DFT results

When ZrZn2Sn (space group P4/mmm) (pair: Sn Zn) is calculated with a learned potential, in random cells that it relaxed and DFT didn't, the E_ord (MLIP energies, cells relaxed with the MLIP and not DFT) is 36 meV per atom.